PBE0-D3(BJ) predicts that gaseous ZrCl3(OtBu) has a permanent electric dipole moment of 4.04 D, a HOMO energy level of -8.95 eV, a calculated ΔE_HOMO-LUMO of 7.22 eV, a zero-point vibrational energy (ZPVE) of 339.5 kJ mol⁻¹, a S°(298 K) of 493 J/(mol K) and a calculated harmonic wavenumber of the strongest IR absorption band of 1072 cm-1.
PBE0-D3(BJ) gives gaseous GaMe2(NH2) a permanent electric dipole moment of 0.13 D, a HOMO energy level of -7.02 eV, a calculated ΔE_HOMO-LUMO of 6.63 eV, a zero-point vibrational energy (ZPVE) of 254.1 kJ mol⁻¹, a S°(298 K) of 360 J/(mol K) and a calculated harmonic wavenumber of the strongest IR absorption band of 271 cm-1.
ωB97X-D3(BJ) gives gaseous MoO2(cyclo[NSiH2NHSiH2])Br a magnitude of the dipole moment of 5.17 D.
PBE0-D3(BJ) gives gaseous [ZnHBr]2 a permanent electric dipole moment of 0.01 D, a HOMO energy level of -8.18 eV, a calculated ΔE_HOMO-LUMO of 7.35 eV, a zero-point vibrational energy (ZPVE) of 38.3 kJ mol⁻¹, a S°(298 K) of 380 J/(mol K) and a calculated harmonic wavenumber of the strongest IR absorption band of 1956 cm-1.
PBE0-D3(BJ) gives gaseous WCl2(NH2)4 a permanent electric dipole moment of 5.88 D, a HOMO energy level of -7.03 eV, a calculated ΔE_HOMO-LUMO of 4.31 eV, a zero-point vibrational energy (ZPVE) of 285.9 kJ mol⁻¹, a S°(298 K) of 434 J/(mol K) and a calculated harmonic wavenumber of the strongest IR absorption band of 552 cm-1.
ωB97M-V without VV10//ωB97X-D3(BJ) gives gaseous S(OH) (name: hydroxosulfur) a permanent electric dipole moment of 1.63 D.
scalar-relativistic r2SCAN predicts that the Ge + Sb system (two neutral atoms in free space) (lowest-energy state found, μ > 0 for Sb(δ+) polarity) has an electric dipole moment μ(r = 0.7 Å) of -0.48 D, an electric dipole moment μ(r = 0.8 Å) of -0.38 D, an electric dipole moment μ(r = 0.9 Å) of -0.03 D, an electric dipole moment μ(r = 1 Å) of 0.31 D, an electric dipole moment μ(r = 1.1 Å) of 0.45 D and an electric dipole moment μ(r = 1.2 Å) of 0.45 D.
ωB97X-D3(BJ) predicts that gaseous Al(N(CH3)2)2Br has a magnitude of the dipole moment of 2.36 D.